{"compound": "ZrO2:Zn (Pca2₁, 3.12% cation-site substitution, 1.56% of O sites vacant for charge balance)", "system": "uniform cation-plane-crossing switching path through Pbcm (oxygen crosses), (001) film, ε_biax = -2%, one quasirandom Zr31ZnO63 cell", "method": "DFT (r2SCAN)", "remark": "not checked against measurements", "barrier height for polarization switching [meV per formula unit]": 122.5, "total energy change on polarization reversal with the dopant configuration frozen [meV per formula unit]": 0.0, "spontaneous polarisation along c, taken as half the switched charge [μC/cm²]": 64.6}
{"compound": "polar orthorhombic (Pca21) HfO2 with La on 6.25% of the cation sites and compensating vacancies on 1.56% of the O sites", "system": "(001) film at +2% biaxial strain, one quasi-random Hf30La2O63 cell, lowest unconstrained path found for polarization reversal in 32 formula units", "method": "r²SCAN+rVV10", "remark": "not checked against measurements", "barrier height for polarization switching [meV per formula unit]": 36.2}
{"compound": "In and La co-doped wurtzite AlN (8.33% and 8.33% of cation sites, respectively)", "system": "stress-free, single Al40In4La4N48 special quasirandom structure, lowest-barrier path found without constraints for polarization reversal in 48 formula units", "method": "DFT (r2SCAN)", "remark": "not checked against measurements", "barrier height for polarization switching [meV per formula unit]": 63.1}
{"compound": "polar orthorhombic (Pca21) HfO2 with La on 12.5% of the cation sites and compensating vacancies on 3.12% of the O sites, with the dopants filling adjacent cation planes in turn, normal to the polar phase's b axis", "system": "no applied stress, Hf28La4O62 supercell, polarity inversion in 32 f.u. via the lowest-energy unconstrained route found", "method": "HSE06 on r²SCAN+rVV10 geometries", "remark": "not checked against measurements", "barrier height for polarization switching [meV per formula unit]": 54.9}
{"compound": "polar orthorhombic (Pca21) HfO2 with Gd on 12.5% of the cation sites and F on 6.25% of the anion sites", "system": "stress-free, one quasi-random Hf28Gd4O60F4 cell, uniform polarization reversal with the polar and spacer layers swapping roles", "method": "HSE06 on r²SCAN+rVV10 geometries", "remark": "not checked against measurements; may be too low, as this method's own top may lie elsewhere; another path to the same state is lower", "barrier height for polarization switching [meV per formula unit]": 72.1}
{"compound": "Mg and Zr co-doped wurtzite AlN (8.33% and 8.33% of cation sites, respectively)", "system": "(0001)-oriented film at +3% epitaxial strain, biaxial, one Al40Mg4Zr4N48 special quasirandom structure, uniform switching through the hexagonal layered (h-BN-type) phase", "method": "HSE06 on r²SCAN+rVV10 geometries", "remark": "not checked against measurements", "barrier height for polarization switching [meV per formula unit]": 134.3}
{"compound": "polar orthorhombic (Pca21) Hf0.5Zr0.5O2 with Lu on 6.25% of the cation sites and compensating vacancies on 1.56% of the O sites", "system": "(111) film at +2% biaxial strain, one quasi-random Hf15Zr15Lu2O63 cell, lowest unconstrained path found for polarization reversal in 32 formula units", "method": "HSE06 on r²SCAN+rVV10 geometries", "remark": "not checked against measurements", "barrier height for polarization switching [meV per formula unit]": 22.5}
{"compound": "polar orthorhombic (Pca21) ZrO2 with Mg on 6.25% of the cation sites and compensating vacancies on 3.12% of the O sites", "system": "(001) film at 0% biaxial strain, one quasi-random Zr30Mg2O62 cell, uniform polarization reversal with oxygen crossing the cation planes, through Pbcm", "method": "r²SCAN+rVV10", "remark": "not checked against measurements; the polar phase is strongly distorted; includes an atom's hop to another site", "barrier height for polarization switching [meV per formula unit]": 137.5, "total energy change on polarization reversal with the dopant configuration frozen [meV per formula unit]": 20.7, "spontaneous polarisation along c, taken as half the switched charge [μC/cm²]": 74.3}
{"compound": "polar orthorhombic (space group No. 29) HfO2 co-substituted with La (12.5% of cation sites) and Si (6.25% of cation sites) plus compensating O-site vacancies (3.12% of O sites)", "system": "stress-free, single Hf26La4Si2O62 special quasirandom structure, lowest-barrier path found without constraints for polarization reversal in 32 formula units", "method": "HSE06 on r²SCAN+rVV10 geometries", "remark": "not checked against measurements; its saddle is one of uniform reversal", "barrier height for polarization switching [meV per formula unit]": 50.8}
{"compound": "Mg and Ti co-doped wurtzite AlN (8.33% and 8.33% of cation sites, respectively)", "system": "(0001) thin film, +3% epitaxial strain, one Al40Mg4Ti4N48 SQS supercell, lowest unconstrained path found for ferroelectric switching of 48 f.u.", "method": "HSE06 on r²SCAN+rVV10 geometries", "remark": "not checked against measurements", "barrier height for polarization switching [meV per formula unit]": 64.7}
{"compound": "wurtzite-type ZnO containing In at 12.5% of cation sites and charge-balancing cation vacancies at 6.25% of cation sites", "system": "zero stress, one Zn39In6O48 SQS supercell, coherent switching path through the planar layered-hexagonal structure", "method": "DFT-LDA", "remark": "not checked against measurements", "barrier height for polarization switching [meV per formula unit]": 65.3, "total energy change on polarization reversal with the dopant configuration frozen [meV per formula unit]": 7.3, "spontaneous polarisation along c, taken as half the switched charge [μC/cm²]": 69.4}
{"compound": "polar o-Hf0.25Zr0.75O2 with 3.12% of the cations replaced by Ti", "system": "stress-free, single Zr24Hf7TiO64 special quasirandom structure, lowest-barrier path found without constraints for polarization reversal in 32 formula units", "method": "HSE06 on r²SCAN+rVV10 geometries", "remark": "not checked against measurements; its saddle is one of uniform reversal", "barrier height for polarization switching [meV per formula unit]": 41.1}